Simulation summary

1. short-circuited Al(111)/HfO<sub>2</sub>(111)/Al(111) capacitor with the film in the ferroelectric Pca2_1 phase, sharp-interface monodomain model, 6 cation planes, fcc Al strained to the film's in-plane cell, cubic fluorite reference for P: RPBE on r²SCAN+rVV10 geometries (remark: the same calculation in HSE06 missed its lab check) electron SBH at the interface on the tail side of the polarization vector 1.20 eV, E<sub>C</sub> − E<sub>F</sub> at the interface that the polarisation points towards 1.36 eV, p-type SBH (polarization away from the interface) 3.35 eV, Schottky barrier for holes Φ<sub>Bp</sub> (P toward the contact) 3.20 eV
2. MFM capacitor at V = 0 (film: Pca21 Hf<sub>0.5</sub>Zr<sub>0.5</sub>O<sub>2</sub> (111), both electrodes: Ru (0001)), 6 cation planes thick, ordered alloy, hcp Ru strained to fit the film, abrupt single-domain model, polarization counted from cubic fluorite, with 1/2 O added and 1/2 H added for each outermost cation at its top interface, polarized toward the top interface: LDA on r²SCAN+rVV10 geometries (remark: the same calculation in HSE06 missed its lab check; the film became distorted at an interface) electron SBH at the interface on the tail side of the polarization vector 1.66 eV, E<sub>C</sub> − E<sub>F</sub> at the interface that the polarisation points towards 2.22 eV, p-type SBH (polarization away from the interface) 2.37 eV, Schottky barrier for holes Φ<sub>Bp</sub> (P toward the contact) 1.81 eV